DFT results

amorphous In-Ga-Zn oxide (In:Ga:Zn = 2:3:1), Ga atom (bonded to 5 O at 1.83 to 2.20 Å), defect-free, quenched sample 8 by r²SCAN with semicore states (remark: such values missed their lab check; a learned potential made the glass; the sign means little, as η is near 1) => quadrupole coupling C_Q of ⁷¹Ga -14.3 MHz
amorphous GaZnO_x (Ga/Zn = 5/1), Ga atom (bonded to 4 O; 2.62 Å from the defect) at interstitial H (charge -1; as H on metal; nearest metals Ga at 1.5 Å, Ga at 2.4 Å, Ga at 2.6 Å, Ga at 3.0 Å and Ga at 3.1 Å) by HSE06 on r²SCAN geometries (remark: such values missed their lab check; a learned potential made the glass; usually not the lowest form at this charge) => quadrupole coupling C_Q of ⁷¹Ga 11.3 MHz